According to LDA, BiCs₂I₆In (space group #225) ((111)-plane biaxial strain: -1.5%) has a strain energy per atom of 1.091 meV atom⁻¹ and a mean in-plane normal stress in the tension-positive convention of -0.288 GPa.
At the SevenNet-l3i5 (machine-learned potential) level, Al₂C₃Ti₅ (space group #166) ((11-20)-plane biaxial strain: +2%) shows a strain energy per atom of 9.445 meV atom⁻¹ and a mean in-plane normal stress in the tension-positive convention of 5.562 GPa.
At the SevenNet-l3i5 (machine-learned potential) level, rocksalt indium nitride (space group #225) ((001)-plane biaxial strain: -1.6%) shows a strain energy per atom of 6.033 meV atom⁻¹ and a mean in-plane normal stress in the tension-positive convention of -4.799 GPa.
At the GGA-PBEsol level, CsK₂Pt₂RbTe₄ (space group #5) ((010)-plane biaxial strain: +1%) shows a strain energy per atom of 1.392 meV atom⁻¹ and a mean in-plane normal stress in the tension-positive convention of 0.652 GPa.
According to MACE-MPA-0 (machine-learned potential), B₂Nb₃ (space group #127) ((001)-plane biaxial strain: +1.2%) has a strain energy per atom of 6.029 meV atom⁻¹ and a mean in-plane normal stress in the tension-positive convention of 6.167 GPa.
At the PET-OMAD-S (machine-learned potential) level, CaF₄Sr (space group #123) (-3% biaxial (001) strain at constant perpendicular cell length) shows a strain energy per atom of 16.15 meV atom⁻¹ and a mean in-plane normal stress in the tension-positive convention of -6.358 GPa.
At the MACE-MPA-0 (machine-learned potential) level, SeTe₂Zn₃ (space group #21) ((001)-plane biaxial strain: -0.75%) shows a strain energy per atom of 0.628 meV atom⁻¹ and a mean in-plane normal stress in the tension-positive convention of -0.543 GPa.
At the PET-MAD-S 1.6 (machine-learned potential) level, Cd6Zn2Se5Te3 (space group P3m1) (+1.5% shear strain between [0001] and [1-100]) shows a strain energy per atom of 0.261 meV atom⁻¹ and a stress in shear of 0.195 GPa.
At the MACE-MPA-0+D3(BJ) (machine-learned potential) level, Bi₄STe₅ (space group #8) (+0.75% shear deformation between [010] and [001]) shows a strain energy per atom of 0.123 meV atom⁻¹ and a stress in shear of 0.160 GPa.
According to r²SCAN, Cl₆Mg₂Pb (space group #162) ((0001)-plane biaxial strain: -1.5%) has a strain energy per atom of 2.512 meV atom⁻¹ and a mean in-plane normal stress in the tension-positive convention of -0.990 GPa.
At the GGA-PBEsol level, monoclinic copper germanium sulfide (-3% biaxial (100) strain at constant perpendicular cell length) (remark: doubtful: two programs disagree under PBEsol) shows a strain energy per atom of 22.74 meV atom⁻¹.
At the PET-MAD-S 1.6 (machine-learned potential) level, Al₄AsGaN₄ (space group #119) (+3% [001] uniaxial strain, lateral dimensions fixed) shows a strain energy per atom of 8.263 meV atom⁻¹ and a uniaxial normal stress (compression negative) of 6.875 GPa.